CaRh3B2(20-21) surface in P6/mmm; the study of adsorption in HSE06+D4 (starting from r²SCAN's structures); adsorption energy E_ads of CO calculated using HSE06 with the D4 dispersion correction -2.18 eV
monoclinic InVO4 in C2/m, (110) surface; the study of adsorption in HSE06+D4 (starting from r²SCAN+rVV10's structures); adsorption energy E_ads of CO calculated using HSE06 with the D4 dispersion correction -0.39 eV
Sn5O6(100) surface in P2_1/c, slab: large; the study of adsorption in HSE06+D4 (starting from r²SCAN+rVV10's structures); adsorption energy E_ads of CO calculated using HSE06 with the D4 dispersion correction -0.28 eV
anti-Ruddlesden-Popper Ca4Sb2O in I4/mmm, (001) surface; the study of adsorption in HSE06+D4 (starting from r²SCAN's structures); adsorption energy E_ads of CO calculated using HSE06 with the D4 dispersion correction -0.46 eV